the reaction RhO* → Rh* + O* on Rh(111)
functional: harmonic transition-state theory on r2SCAN+rVV10//rev-vdW-DF2
remark: the same calculation in rev-vdW-DF2 missed its lab check on barriers; the slab's lower magnetic state isn't used
log₁₀ of the forward rate constant kf (s⁻¹) at 200 °C: 11.4
log₁₀ of the forward rate constant kf (s⁻¹) at 300 °C: 11.7
log₁₀ of the forward rate constant kf (s⁻¹) at 400 °C: 11.9
log10 of the site-normalized backward rate constant in s⁻¹ at unit coverages, 300 °C: 9.3

the reaction CH3Br* → CH3* + Br* on Al-terminated Al3Ti(110)
functional: harmonic transition-state theory on rev-vdW-DF2
remark: this method missed its lab check on barriers
log₁₀ of the forward rate constant kf (s⁻¹) at 200 °C: 6.5
log₁₀ of the forward rate constant kf (s⁻¹) at 300 °C: 7.5
log₁₀ of the forward rate constant kf (s⁻¹) at 400 °C: 8.3
log10 of the site-normalized backward rate constant in s⁻¹ at unit coverages, 300 °C: -5.2
log10 of the fraction of gas-phase collisions with the surface that lead to reaction at 300 °C: -4.2

reaction Ti(N(CH3)2)* + H* → Ti* + HN(CH3)2* on N/Ti-terminated TiN(100)
functional: harmonic transition-state theory on r2SCAN+rVV10//rev-vdW-DF2
remark: the same calculation in rev-vdW-DF2 missed its lab check on barriers; the saddle is only one stage's, and another may be higher; DFT didn't follow the whole path
lg(kf/s⁻¹) at 200 °C, site-normalised, unit coverages: -4.5
lg(kf/s⁻¹) at 300 °C, site-normalised, unit coverages: -1.3
lg(kf/s⁻¹) at 400 °C, site-normalised, unit coverages: 1.0
log10 of the site-normalized backward rate constant in s⁻¹ at unit coverages, 300 °C: 9.4

reaction Al(CH3CH(CH2)CH3)(Me-amd)* → Al(CH3CH(CH2)CH3)* + Me-amd* on Al-terminated RuAl(100), Me-amd: N,N'-dimethylacetamidinate
functional: harmonic transition-state theory on r2SCAN+rVV10//rev-vdW-DF2
remark: the same calculation in rev-vdW-DF2 missed its lab check on barriers
log₁₀ of the forward rate constant kf (s⁻¹) at 200 °C: 6.2
log₁₀ of the forward rate constant kf (s⁻¹) at 300 °C: 7.6
log₁₀ of the forward rate constant kf (s⁻¹) at 400 °C: 8.6

CCHCHCHCHCC* dissociation to CCHCHCCHCC* + H* at the (10-15) surface of ruthenium
functional: harmonic transition-state theory on rev-vdW-DF2
remark: this method missed its lab check on barriers
log₁₀ of the forward rate constant kf (s⁻¹) at 200 °C: 9.3
log₁₀ of the forward rate constant kf (s⁻¹) at 300 °C: 10.0
log₁₀ of the forward rate constant kf (s⁻¹) at 400 °C: 10.6
log10 of the site-normalized backward rate constant in s⁻¹ at unit coverages, 300 °C: 5.0

the reaction SiHF* → SiH* + F* on Si-terminated C54-TiSi2(111)
functional: harmonic transition-state theory on RPBE//rev-vdW-DF2
remark: the surface itself rearranges
log₁₀ of the forward rate constant kf (s⁻¹) at 200 °C: 1.6
log₁₀ of the forward rate constant kf (s⁻¹) at 300 °C: 3.4
log₁₀ of the forward rate constant kf (s⁻¹) at 400 °C: 4.8
log10 of the site-normalized backward rate constant in s⁻¹ at unit coverages, 300 °C: 6.2

H atom transfer from adsorbed CH2OH to the Si-terminated NiSi2(111) surface, leaving CHOH*
functional: harmonic transition-state theory on rev-vdW-DF2
remark: this method missed its lab check on barriers
log₁₀ of the forward rate constant kf (s⁻¹) at 200 °C: -1.2
log₁₀ of the forward rate constant kf (s⁻¹) at 300 °C: 1.2
log₁₀ of the forward rate constant kf (s⁻¹) at 400 °C: 2.9
log10 of the site-normalized backward rate constant in s⁻¹ at unit coverages, 300 °C: 7.9

the reaction AlClF2* → AlF2* + Cl* on Al-terminated γ-TiAl(110)
functional: harmonic transition-state theory on optB88-vdW//rev-vdW-DF2
remark: the same calculation in rev-vdW-DF2 missed its lab check on barriers
log₁₀ of the forward rate constant kf (s⁻¹) at 200 °C: 7.6
log₁₀ of the forward rate constant kf (s⁻¹) at 300 °C: 8.6
log₁₀ of the forward rate constant kf (s⁻¹) at 400 °C: 9.2
log10 of the site-normalized backward rate constant in s⁻¹ at unit coverages, 300 °C: 11.9
log10 of the fraction of gas-phase collisions with the surface that lead to reaction at 300 °C: 0.0

CH3CCHC* dissociation to CH2CCHC* + H* at the (111) surface of nickel
functional: harmonic transition-state theory on r2SCAN+rVV10//rev-vdW-DF2
remark: the same calculation in rev-vdW-DF2 missed its lab check on barriers
log₁₀ of the forward rate constant kf (s⁻¹) at 200 °C: 9.3
log₁₀ of the forward rate constant kf (s⁻¹) at 300 °C: 9.8
log₁₀ of the forward rate constant kf (s⁻¹) at 400 °C: 10.2
log10 of the site-normalized backward rate constant in s⁻¹ at unit coverages, 300 °C: 8.7

scission of surface-bound Mo(CH3)Cl3 into surface-bound MoCl3 and CH3 on Mo(110)
functional: harmonic transition-state theory on optB88-vdW//rev-vdW-DF2
remark: the same calculation in rev-vdW-DF2 missed its lab check on barriers; a bond is so stretched that an adsorbate may be little more than its pieces; further bonds break past the saddle
log₁₀ of the forward rate constant kf (s⁻¹) at 200 °C: 10.8
log₁₀ of the forward rate constant kf (s⁻¹) at 300 °C: 11.3
log₁₀ of the forward rate constant kf (s⁻¹) at 400 °C: 11.6

reaction Mo((CH3)3CN)2(N(CH3)2)* → Mo((CH3)3CN)(N(CH3)2)* + (CH3)3CN* on Si-terminated tetragonal MoSi2(112)
functional: harmonic transition-state theory on RPBE//rev-vdW-DF2
remark: a lower path, on which other bonds change too, may exist
log₁₀ of the forward rate constant kf (s⁻¹) at 200 °C: 4.1
log₁₀ of the forward rate constant kf (s⁻¹) at 300 °C: 5.8
log₁₀ of the forward rate constant kf (s⁻¹) at 400 °C: 6.9
log10 of the site-normalized backward rate constant in s⁻¹ at unit coverages, 300 °C: -2.0

loss of one Cl atom from adsorbed AlCl2I to the Al/Rh-terminated RhAl(110) surface, leaving AlClI* and Cl*
functional: harmonic transition-state theory on optB88-vdW//rev-vdW-DF2
remark: the same calculation in rev-vdW-DF2 missed its lab check on barriers; a pose with a barely broken bond is lower; the saddle has no imaginary mode on a rigid slab
log₁₀ of the forward rate constant kf (s⁻¹) at 200 °C: 11.9
log₁₀ of the forward rate constant kf (s⁻¹) at 300 °C: 12.0
log₁₀ of the forward rate constant kf (s⁻¹) at 400 °C: 12.1
log10 of the site-normalized backward rate constant in s⁻¹ at unit coverages, 300 °C: 12.6

the reaction SiCl2(CH3)2* → SiCl(CH3)2* + Cl* on Ir(111)
functional: harmonic transition-state theory on optB88-vdW//rev-vdW-DF2
remark: the same calculation in rev-vdW-DF2 missed its lab check on barriers
log₁₀ of the forward rate constant kf (s⁻¹) at 200 °C: 6.0
log₁₀ of the forward rate constant kf (s⁻¹) at 300 °C: 7.0
log₁₀ of the forward rate constant kf (s⁻¹) at 400 °C: 7.8
log10 of the site-normalized backward rate constant in s⁻¹ at unit coverages, 300 °C: -1.4
log10 of the fraction of gas-phase collisions with the surface that lead to reaction at 300 °C: -3.8

reaction MoH2(cyclo[CCHCHCHCH])(Cp)* → MoH2(Cp)* + cyclo[CCHCHCHCH]* on Si-terminated Mo3Si(110)
functional: harmonic transition-state theory on r2SCAN+rVV10//rev-vdW-DF2
remark: the same calculation in rev-vdW-DF2 missed its lab check on barriers
log₁₀ of the forward rate constant kf (s⁻¹) at 200 °C: 4.6
log₁₀ of the forward rate constant kf (s⁻¹) at 300 °C: 6.2
log₁₀ of the forward rate constant kf (s⁻¹) at 400 °C: 7.3
log10 of the site-normalized backward rate constant in s⁻¹ at unit coverages, 300 °C: 5.2

loss of one H atom from adsorbed SiH3I to the Ni/Si-terminated NiSi(111) surface, leaving SiH2I* and H*
functional: harmonic transition-state theory on RPBE//rev-vdW-DF2
remark: DFT didn't follow the whole path; the reactant is unbound in this method, so this means little
log₁₀ of the forward rate constant kf (s⁻¹) at 200 °C: 9.1
log₁₀ of the forward rate constant kf (s⁻¹) at 300 °C: 9.5
log₁₀ of the forward rate constant kf (s⁻¹) at 400 °C: 9.8

hydrogen transfer from adsorbed Ta(NH3)F2 to the N-terminated ε-TaN(10-11) surface to form adsorbed Ta(NH2)F2
functional: harmonic transition-state theory on r2SCAN+rVV10//rev-vdW-DF2
remark: the same calculation in rev-vdW-DF2 missed its lab check on barriers
log₁₀ of the forward rate constant kf (s⁻¹) at 200 °C: 6.7
log₁₀ of the forward rate constant kf (s⁻¹) at 300 °C: 7.7
log₁₀ of the forward rate constant kf (s⁻¹) at 400 °C: 8.4
log10 of the site-normalized backward rate constant in s⁻¹ at unit coverages, 300 °C: -5.8